crystal	system	method	remark	result
amorphous phase of In-Ga-Zn-O with 3:1:1 cation stoichiometry	O atom (bonded to 2 In and 1 Ga; 3.46 Å from the defect) at interstitial H (charge +1; as a hydroxyl; nearest metals In at 2.6 Å, Ga at 2.7 Å, In at 2.7 Å, In at 2.8 Å and In at 2.8 Å)	r2SCAN	not checked against measurements; a learned potential made the glass; without the cell's charged background, about 0.2 eV higher per unit of positive charge; with the core hole its sign may differ	initial-state chemical shift of the O 1s binding energy from its mean in the defect-free film 0.11 eV; O 1s binding energy shift in the initial-state approximation, relative to the same atom without the defect 0.15 eV
amorphous phase of In-Ga-Zn-O with 5:1:6 cation stoichiometry	In atom (bonded to 5 O at 2.05 to 2.17 Å), quenched sample no. 5, free of defects	r2SCAN	such values missed their lab check, which had only other elements; a learned potential made the glass	¹¹⁵In quadrupolar coupling constant C_Q 207 MHz; EFG asymmetry parameter η 0.52